Relaxed structures from a DFT study of the In vacancy at the P core of the Lomer edge dislocation in InP (F-43m)

They can include metastable forms and reference structures, such as a clean host or a free molecule. Learned potentials proposed many of the starting structures, and made any amorphous part.

The defect in the dipole's cell (In279P280, charge -3), relaxed in r2SCAN:
559
Lattice="20.6708 -20.9767 -2.0937 20.6722 20.9767 2.0832 0 0 16.707" pbc="T T T"
In 25.404 -6.665 -0.052
In 29.604 -6.592 -0.055
P 27.453 -5.074 -0.105
P 31.694 -4.991 -0.09
In 34.378 -0.624 -0.058
In 20.704 -18.752 -0.01
P 18.733 -17.194 -0.009
P 22.865 -17.247 -0.012
In 21.269 -12.759 -0.013
In 25.405 -12.785 -0.02
In 17.195 -12.666 -0.011
In 13.107 -12.502 -0.003
P 27.557 -11.329 -0.03
P 19.269 -11.21 -0.01
P 23.353 -11.243 -0.02
P 11.031 -11.098 0.022
P 15.204 -11.133 -0.002
In 8.957 -6.927 0.021
In 13.095 -6.928 0.014
In 17.18 -6.855 0.006
In 21.208 -6.737 -0.011
In 33.784 -6.608 -0.044
P 11.026 -5.542 0.01
P 6.941 -5.439 0.012
P 15.111 -5.441 0.007
P 19.115 -5.243 -0.003
P 23.237 -5.213 -0.016
P 35.979 -5.161 -0.024
In 9.654 -1.221 0.004
In 12.394 -1.222 0.006
In 1.568 -0.754 -0.002
In 5.727 -0.839 0.001
In 16.318 -0.843 -0.004
In 20.469 -0.758 -0.011
In 24.67 -0.716 -0.019
In 38.685 -0.72 -0.023
P 25.466 -8.213 2.037
P 29.623 -8.174 2.033
In 27.297 -3.599 2.012
In 31.689 -3.469 2.02
P 34.02 -2.078 2.049
P 29.376 -2.013 1.955
In 33.441 2.751 2.04
P 20.241 -20.197 2.079
In 23.132 -15.771 2.075
In 19.012 -15.734 2.08
P 25.286 -14.296 2.069
P 21.119 -14.234 2.076
P 17.108 -14.09 2.083
In 19.29 -9.763 2.081
In 27.559 -9.767 2.052
In 31.692 -9.778 2.054
In 11.031 -9.712 2.123
In 15.193 -9.747 2.107
In 23.382 -9.728 2.06
P 8.932 -8.337 2.109
P 13.123 -8.334 2.105
P 17.244 -8.288 2.094
P 21.305 -8.22 2.077
In 11.025 -4.129 2.097
In 7.065 -4.016 2.099
In 14.983 -4.018 2.093
In 18.897 -3.77 2.084
In 23.021 -3.724 2.073
In 36.114 -3.635 2.057
P 9.076 -2.578 2.093
P 12.974 -2.578 2.094
P 5.259 -2.277 2.091
P 16.789 -2.279 2.085
P 20.873 -2.216 2.078
P 25.042 -2.186 2.067
P 38.348 -2.195 2.069
In 8.509 2.02 2.084
In 13.536 2.018 2.084
In 4.217 2.195 2.085
In 17.825 2.192 2.084
In 22.001 2.223 2.089
In 26.076 2.264 2.097
In 37.288 2.253 2.07
In 29.892 2.827 2.122
P 11.024 3.219 2.08
P 6.465 3.624 2.081
P 15.58 3.622 2.081
P 19.845 3.728 2.085
P 23.965 3.787 2.094
P 35.56 4.059 2.074
P 31.699 4.501 2.138
In 8.948 8.03 2.072
In 13.099 8.028 2.074
In 17.315 8.184 2.08
In 21.451 8.213 2.091
In 25.518 8.325 2.114
In 29.597 8.531 2.131
P 11.024 9.624 2.065
P 15.163 9.64 2.073
P 19.369 9.723 2.083
P 23.443 9.772 2.098
P 27.492 9.876 2.109
In 25.536 14.137 2.101
In 21.522 14.233 2.09
In 17.355 14.254 2.079
P 23.601 15.744 2.091
P 19.492 15.75 2.085
P 27.769 4.102 2.161
P 27.557 -11.323 4.145
In 25.376 -6.703 4.134
In 29.594 -6.629 4.13
In 33.795 -6.635 4.137
P 35.972 -5.161 4.144
P 27.427 -5.137 4.105
P 31.694 -5.043 4.111
In 28.956 -0.636 4.101
P 32.805 1.386 4.15
P 13.094 12.792 4.138
In 20.713 -18.752 4.167
P 18.743 -17.194 4.168
P 22.871 -17.245 4.164
In 21.273 -12.755 4.162
In 25.405 -12.782 4.155
In 17.195 -12.666 4.18
P 19.269 -11.209 4.172
P 23.356 -11.236 4.152
P 11.022 -11.117 4.212
P 15.195 -11.144 4.209
In 8.955 -6.926 4.196
In 13.095 -6.925 4.193
In 17.178 -6.855 4.18
In 21.203 -6.737 4.166
P 11.025 -5.54 4.186
P 6.939 -5.438 4.187
P 15.11 -5.439 4.183
P 19.112 -5.242 4.172
P 23.233 -5.215 4.161
In 9.654 -1.22 4.179
In 12.394 -1.22 4.181
In 1.573 -0.757 4.176
In 5.728 -0.839 4.177
In 16.319 -0.843 4.173
In 20.472 -0.762 4.17
In 24.689 -0.726 4.165
In 38.704 -0.727 4.161
In 34.428 -0.638 4.151
P 7.939 0.624 4.173
P 14.109 0.623 4.173
P 3.762 0.747 4.174
P 18.284 0.745 4.171
P 22.476 0.776 4.173
P 36.703 0.843 4.162
P 26.687 0.85 4.174
P 30.577 1.384 4.151
In 11.023 4.819 4.167
In 6.661 5.12 4.168
In 15.384 5.116 4.169
In 19.584 5.202 4.175
In 23.702 5.241 4.188
In 35.681 5.484 4.17
In 31.692 5.827 4.247
P 8.924 6.46 4.162
P 13.121 6.458 4.164
P 17.43 6.675 4.169
P 21.597 6.738 4.178
P 25.589 6.905 4.211
P 29.585 7.134 4.215
P 33.799 7.13 4.202
In 15.158 11.198 4.157
In 19.348 11.228 4.17
In 23.429 11.215 4.192
In 27.509 11.265 4.208
P 17.266 12.73 4.165
P 25.458 12.713 4.191
P 21.413 12.752 4.179
In 19.702 17.246 4.169
In 23.82 17.215 4.176
P 21.843 18.764 4.171
In 13.099 -12.521 4.256
In 27.684 5.512 4.261
P 25.287 -14.293 6.245
In 27.557 -9.773 6.236
In 31.694 -9.783 6.236
In 23.377 -9.736 6.244
P 25.459 -8.225 6.232
P 29.623 -8.183 6.228
In 36.125 -3.652 6.239
In 27.27 -3.65 6.216
In 31.703 -3.507 6.211
P 38.353 -2.2 6.25
P 29.366 -2.119 6.168
P 34.033 -2.109 6.23
In 8.946 8.033 6.247
In 13.096 8.03 6.249
P 11.021 9.628 6.24
P 15.158 9.643 6.247
P 20.25 -20.198 6.256
In 23.133 -15.767 6.251
In 19.012 -15.729 6.256
P 21.119 -14.23 6.251
P 17.092 -14.101 6.266
In 19.291 -9.761 6.261
In 11.023 -9.711 6.297
In 15.198 -9.731 6.292
P 8.927 -8.333 6.286
P 13.118 -8.334 6.282
P 17.25 -8.278 6.273
P 21.306 -8.219 6.255
In 11.025 -4.125 6.271
In 7.066 -4.013 6.272
In 14.983 -4.015 6.269
In 18.896 -3.769 6.259
In 23.02 -3.726 6.252
P 9.076 -2.574 6.268
P 12.974 -2.575 6.269
P 5.26 -2.275 6.267
P 16.789 -2.277 6.262
P 20.872 -2.218 6.258
P 25.044 -2.194 6.254
In 8.511 2.02 6.26
In 13.537 2.017 6.261
In 4.221 2.195 6.261
In 17.828 2.191 6.26
In 22.011 2.221 6.264
In 26.103 2.245 6.289
In 37.301 2.251 6.257
In 29.923 2.725 6.291
In 33.467 2.733 6.271
P 11.024 3.22 6.256
P 6.468 3.625 6.257
P 15.581 3.621 6.258
P 19.85 3.726 6.261
P 23.982 3.776 6.268
P 27.819 4.059 6.322
P 35.575 4.057 6.257
P 31.69 4.452 6.315
In 17.31 8.187 6.255
In 21.445 8.216 6.263
In 25.516 8.318 6.312
In 29.596 8.489 6.327
P 19.365 9.725 6.258
P 23.442 9.769 6.283
P 27.5 9.858 6.297
In 25.532 14.14 6.277
In 21.519 14.234 6.268
In 17.353 14.256 6.251
P 23.597 15.747 6.266
P 19.488 15.754 6.258
In 20.72 -18.747 8.34
P 18.749 -17.189 8.342
P 22.877 -17.242 8.339
In 21.268 -12.759 8.342
In 25.403 -12.785 8.335
P 27.556 -11.328 8.328
P 19.264 -11.211 8.349
P 23.351 -11.241 8.336
In 21.206 -6.735 8.343
In 25.379 -6.704 8.328
In 29.6 -6.62 8.319
In 33.8 -6.632 8.324
P 19.119 -5.234 8.349
P 23.236 -5.215 8.339
P 35.984 -5.169 8.328
P 27.427 -5.14 8.324
P 31.706 -5.038 8.319
In 20.476 -0.761 8.349
In 29.018 -0.685 8.28
In 34.435 -0.659 8.333
In 38.714 -0.728 8.343
P 18.285 0.745 8.348
P 22.48 0.775 8.348
P 36.715 0.838 8.341
P 30.605 1.341 8.347
P 32.825 1.351 8.346
In 11.022 4.82 8.342
In 6.661 5.122 8.344
In 15.381 5.118 8.344
In 19.58 5.205 8.346
In 23.694 5.251 8.346
P 8.924 6.463 8.338
P 13.12 6.46 8.339
P 17.427 6.677 8.344
P 21.59 6.744 8.347
In 15.163 11.194 8.338
In 19.351 11.226 8.347
P 17.268 12.73 8.339
P 13.098 12.785 8.327
In 19.706 17.244 8.347
P 21.845 18.764 8.349
In 17.191 -12.668 8.354
In 13.09 -12.536 8.403
P 15.184 -11.154 8.376
P 11.018 -11.12 8.383
In 8.954 -6.916 8.367
In 13.094 -6.918 8.364
In 17.184 -6.842 8.355
P 11.025 -5.533 8.361
P 6.938 -5.432 8.362
P 15.111 -5.434 8.357
In 9.656 -1.22 8.356
In 12.395 -1.22 8.358
In 1.581 -0.757 8.355
In 5.733 -0.839 8.355
In 16.32 -0.842 8.351
In 24.71 -0.715 8.352
P 7.943 0.625 8.35
P 14.109 0.624 8.35
P 3.768 0.748 8.351
P 26.713 0.845 8.371
In 35.668 5.463 8.367
P 25.62 6.865 8.387
P 33.715 7.026 8.415
P 29.601 7.079 8.404
In 23.433 11.207 8.376
In 27.505 11.267 8.38
P 21.417 12.748 8.357
P 25.455 12.715 8.366
In 23.822 17.216 8.353
In 27.712 5.44 8.454
In 31.629 5.634 8.516
P 20.294 -20.193 10.432
In 23.128 -15.77 10.431
In 19.002 -15.733 10.434
P 25.284 -14.297 10.425
P 21.112 -14.235 10.431
P 17.085 -14.103 10.44
In 19.292 -9.759 10.435
In 27.56 -9.771 10.416
In 31.696 -9.781 10.415
In 15.203 -9.72 10.445
In 23.378 -9.736 10.426
P 17.255 -8.271 10.442
P 21.308 -8.219 10.431
P 25.461 -8.225 10.421
P 29.626 -8.182 10.41
In 11.026 -4.124 10.45
In 14.985 -4.015 10.446
In 18.9 -3.765 10.438
In 23.029 -3.72 10.427
In 27.314 -3.594 10.414
In 36.135 -3.648 10.419
In 31.709 -3.448 10.401
P 9.077 -2.574 10.446
P 12.976 -2.574 10.448
P 5.264 -2.274 10.445
P 16.79 -2.276 10.441
P 20.875 -2.213 10.44
P 25.047 -2.184 10.441
P 38.373 -2.204 10.429
P 29.393 -2.051 10.42
P 34.077 -2.094 10.436
In 8.514 2.021 10.437
In 13.533 2.018 10.437
In 4.227 2.197 10.437
In 17.817 2.194 10.433
In 21.99 2.227 10.428
In 37.305 2.266 10.427
P 11.024 3.222 10.433
P 6.472 3.627 10.434
P 15.573 3.624 10.434
P 19.835 3.732 10.435
P 23.942 3.802 10.431
P 35.525 4.021 10.437
In 8.947 8.031 10.427
In 13.1 8.028 10.429
In 17.318 8.184 10.435
In 21.456 8.211 10.441
P 11.024 9.625 10.421
P 15.164 9.64 10.429
P 19.373 9.722 10.436
In 25.534 14.144 10.449
In 17.36 14.25 10.428
In 21.522 14.235 10.441
P 23.599 15.749 10.441
P 19.492 15.751 10.433
In 11.022 -9.696 10.456
P 8.926 -8.323 10.456
P 13.121 -8.326 10.451
In 7.068 -4.013 10.451
In 26.062 2.31 10.452
P 27.924 3.965 10.495
P 31.529 4.169 10.55
In 25.54 8.28 10.486
In 29.589 8.489 10.473
P 23.466 9.747 10.463
P 27.497 9.857 10.466
In 33.461 2.595 10.568
In 29.856 2.239 10.748
In 29.089 -0.117 12.244
In 20.693 -18.746 12.525
P 18.713 -17.191 12.524
P 22.86 -17.245 12.52
In 21.268 -12.759 12.519
In 25.404 -12.785 12.512
In 17.194 -12.665 12.523
In 13.102 -12.498 12.522
P 27.557 -11.329 12.505
P 19.268 -11.209 12.523
P 23.352 -11.243 12.514
P 11.022 -11.099 12.544
P 15.201 -11.133 12.529
In 8.955 -6.918 12.545
In 13.095 -6.92 12.539
In 17.184 -6.844 12.53
In 21.208 -6.735 12.519
In 25.388 -6.688 12.507
In 29.61 -6.606 12.492
In 33.796 -6.617 12.501
P 11.025 -5.535 12.538
P 6.939 -5.433 12.54
P 15.112 -5.436 12.534
P 19.12 -5.236 12.526
P 23.238 -5.213 12.514
P 35.985 -5.165 12.509
P 27.44 -5.121 12.496
P 31.705 -5.016 12.489
In 9.658 -1.223 12.536
In 12.394 -1.224 12.538
In 1.612 -0.758 12.531
In 5.745 -0.84 12.533
In 16.308 -0.842 12.529
In 20.444 -0.756 12.528
In 24.627 -0.705 12.524
In 38.79 -0.735 12.515
In 34.527 -0.545 12.496
P 7.95 0.626 12.528
P 14.102 0.625 12.527
P 18.266 0.749 12.523
P 3.786 0.751 12.528
P 22.431 0.789 12.52
P 36.827 0.831 12.511
P 26.567 0.886 12.526
P 32.691 1.141 12.492
In 11.024 4.819 12.522
In 6.66 5.121 12.523
In 15.389 5.117 12.524
In 19.594 5.201 12.528
In 23.713 5.246 12.53
In 35.672 5.448 12.519
In 31.616 5.652 12.527
P 8.925 6.46 12.517
P 13.125 6.458 12.519
P 17.438 6.674 12.524
P 21.608 6.74 12.531
In 15.164 11.195 12.517
In 19.352 11.226 12.524
In 23.43 11.214 12.536
In 27.505 11.277 12.542
P 17.27 12.729 12.519
P 25.453 12.72 12.537
P 13.1 12.787 12.51
P 21.415 12.753 12.529
In 19.717 17.239 12.521
In 23.829 17.214 12.529
P 21.854 18.764 12.527
In 27.766 5.39 12.563
P 25.666 6.828 12.578
P 33.713 7.013 12.566
P 29.595 7.096 12.566
P 29.413 -1.821 14.366
In 33.384 2.586 14.416
In 27.357 -3.485 14.509
In 31.69 -3.369 14.528
P 20.231 -20.197 14.61
In 23.128 -15.771 14.606
In 19.004 -15.733 14.609
P 25.284 -14.298 14.601
P 21.113 -14.235 14.607
P 17.087 -14.102 14.607
In 19.293 -9.759 14.611
In 27.563 -9.769 14.589
In 31.695 -9.779 14.59
In 11.025 -9.7 14.635
In 15.203 -9.723 14.618
In 23.38 -9.734 14.6
P 8.928 -8.327 14.634
P 13.122 -8.328 14.628
P 17.255 -8.273 14.617
P 21.309 -8.218 14.607
P 25.464 -8.224 14.589
P 29.627 -8.178 14.579
In 11.026 -4.129 14.629
In 7.068 -4.017 14.631
In 14.984 -4.019 14.625
In 18.898 -3.771 14.617
In 23.026 -3.725 14.605
In 36.136 -3.641 14.596
P 9.077 -2.578 14.624
P 12.976 -2.578 14.627
P 5.265 -2.276 14.621
P 16.789 -2.279 14.616
P 20.873 -2.217 14.61
P 25.036 -2.176 14.597
P 38.372 -2.202 14.6
P 34.079 -2.079 14.556
In 8.511 2.021 14.617
In 13.544 2.02 14.616
In 4.215 2.198 14.619
In 17.847 2.197 14.614
In 22.061 2.237 14.614
In 26.168 2.288 14.614
In 37.252 2.276 14.597
P 29.908 2.797 14.625
P 11.027 3.22 14.611
P 6.465 3.625 14.612
P 15.593 3.622 14.612
P 19.881 3.728 14.616
P 24.046 3.806 14.628
P 35.447 4.023 14.601
In 8.948 8.03 14.604
In 13.1 8.028 14.606
In 17.317 8.185 14.611
In 21.452 8.214 14.618
In 25.525 8.314 14.627
In 29.59 8.52 14.628
P 11.025 9.624 14.599
P 15.164 9.64 14.606
P 19.371 9.723 14.614
P 23.45 9.765 14.624
P 27.492 9.874 14.631
In 25.534 14.143 14.626
In 21.522 14.235 14.618
In 17.36 14.253 14.608
P 23.6 15.748 14.619
P 19.493 15.753 14.614
P 31.503 4.269 14.665
P 28.053 3.998 14.773
In 28.942 -0.539 16.549
P 30.464 1.607 16.594
P 7.94 0.624 16.704
P 14.108 0.622 16.704
P 3.76 0.747 16.705
P 18.283 0.746 16.702
P 22.47 0.783 16.704
P 26.655 0.866 16.706
P 36.674 0.85 16.688
P 32.692 1.419 16.655
In 11.024 4.819 16.698
In 6.66 5.12 16.699
In 15.388 5.117 16.699
In 19.591 5.202 16.702
In 23.705 5.249 16.716
In 35.665 5.461 16.675
In 31.647 5.761 16.707
P 8.924 6.459 16.693
P 13.124 6.457 16.694
P 17.436 6.673 16.699
P 21.601 6.742 16.708
P 25.607 6.895 16.725
P 33.755 7.078 16.687
P 29.601 7.159 16.736
In 15.162 11.197 16.692
In 19.351 11.227 16.702
In 23.43 11.215 16.713
In 27.506 11.275 16.722
P 17.269 12.73 16.698
P 25.454 12.719 16.715
P 13.098 12.79 16.681
P 21.414 12.753 16.706
In 19.717 17.24 16.706
In 23.829 17.212 16.709
P 21.854 18.763 16.701
In 27.718 5.532 16.791
